Formula & Symmetry & Case & Method & Result \\
\hline
Pt7Cu & Fm-3m & Mg substituting for Cu, 1 in 4 & PBEsol & electronic DOS in a window of about ±0.4 eV centered on the Fermi energy 1.087 states/eV per atom \\
tetragonal Al4 Co5 Ti1 & P4/mmm, tetragonal & neutral Ti-on-Al antisite defect (next to 5 Al, 8 Co and 1 Ti), 40-atom cell & PBEsol & electronic DOS in a window of about ±0.4 eV centered on the Fermi energy 0.646 states/eV per atom; max. atomic spin moment m$_{s}$ 0.215 μ_B \\
monoclinic Hf1 O6 Sc3 & P2$_{1}$/m, monoclinic & - & TASK & electronic DOS in a window of about ±0.4 eV centered on the Fermi energy 0.119 states/eV per atom \\
cubic Laves phase LaAl$_{2}$ & Fd-3m, cubic & Ga substitutional on Al, 1 in 16 & vdW-DF3-opt1 & electronic DOS in a window of about ±0.4 eV centered on the Fermi energy 0.610 states/eV per atom \\